First-principles data

## Al1 As1 In1 P1 (space group R3m), -0.8% isotropic strain within the (11-20) plane
DFT (PBE) results
harmonic mean of the directional hole effective masses: 0.185 m₀
total energy per atom referenced to zero strain: 1.320 meV/atom
mean in-plane stress σ∥ (positive = tensile): -1.056 GPa

## O6 Sc2 Sr1 Ti1 (space group R32)
DFT-LDA results
remark: doubtful
harmonic mean of the directional hole effective masses: 1.572 m₀

## CdZn4S5 (space group R3m), -1% uniaxial strain along [0001]
DFT (PBEsol) results
harmonic mean of the directional hole effective masses: 0.514 m₀
total energy per atom referenced to zero strain: 0.791 meV/atom
uniaxial stress (tension positive): -1.134 GPa

## Ni1 O6 Pb2 W1 (space group Fm-3m), [001] axis strained uniaxially by +2%
DFT (PBEsol) results
remark: doubtful
harmonic mean of the directional hole effective masses: 0.708 m₀

## Hf1 S1 Se1 (space group R3m)
PBE+D3(BJ) results
harmonic mean of the directional hole effective masses: 0.332 m₀

## Mo1 Na2 O4 (space group Fd-3m), [001] axis strained uniaxially by +0.5%
DFT (PBEsol) results
harmonic mean of the directional hole effective masses: 6.234 m₀
total energy per atom referenced to zero strain: 0.035 meV/atom
uniaxial stress (tension positive): 0.422 GPa

## Ge3 O8 Si1 (space group Cmmm), +0.5% isotropic strain within the (001) plane
DFT (PBE) results
harmonic mean of the directional hole effective masses: 1.362 m₀
total energy per atom referenced to zero strain: 0.429 meV/atom
mean in-plane stress σ∥ (positive = tensile): 1.751 GPa

## Hf1 O4 Zr1 (space group I41/a), [001] axis strained uniaxially by +1%
optB88-vdW results
harmonic mean of the directional hole effective masses: 1.262 m₀